Computed values

| compound | case | method | remark | ¹⁷O quadrupolar coupling constant C_Q [MHz] | η_Q |
|---|---|---|---|---|---|
| indium gallium oxide (amorphous, 3 In per 1 Ga) | O atom (bonded to 3 In and 1 Ga; 3.91 Å from the defect) at interstitial H (charge -1; as H on metal; nearest metals In at 1.7 Å, In at 2.0 Å, In at 3.0 Å, In at 3.3 Å and In at 3.4 Å) | r2SCAN meta-GGA | such values missed their lab check; a learned potential made the glass; usually not the lowest form at this charge | -2.44 | 0.79 |